Computed values

At the HSE level, a Ga(As)-As(Ga) pair in zinc-blende gallium(III) arsenide (F4̄3m) (charge +1, spin 1/2, about Cs symmetry, nucleus: As with 4 Ga at 2.44 to 2.48 Å, 3.98 Å from the atom with the most spin, mean of 2 alike) (remark: probably depends on the cell's size; sensitive to the k-mesh) shows a C_Q(⁷⁵As) of 16.2 MHz, a η of 0.59, an atomic spin population (Voronoi partitioning) of 0.071 electrons, a N_s↑ − N_s↓ in the atom's PAW sphere of 0.003 electrons, a net p-electron spin within the atom's projector augmented-wave sphere of 0.039 electrons and a d-orbital spin population in the atom's PAW sphere of 0.001 electrons.